Calculated properties

## Ag1 Cu3 Se3 (R-3)
r²SCAN results
plasma frequency: 3.12 eV
rms electron group velocity at E_F: 3.37 ×10⁵ m/s
resistivity–mean free path product (ρλ): 18.7 ×10⁻¹⁶ Ω m²
ω_p,min: 2.34 eV
largest principal value of ω_p: 3.45 eV
resistivity scaling figure of merit ρλ for the best axis: 16.2 ×10⁻¹⁶ Ω m²

## BaSrMnO4 (I4mm)
r2SCAN+U results
electron effective mass m*: 0.44 m₀

## B2 Hf1 K2 O6 (R-3m)
r²SCAN results
average volume per atom: 12.7 Å³/atom

## TaNSe (R-3m)
r2SCAN+rVV10 results
VB1–VB2 splitting: 0.00 eV